DFT results

Compound & Space group & Functional & Formation energy from the elements [eV atom⁻¹] \\
\hline
Y2CaO4 & Fd-3m & LDA & -3.72 \\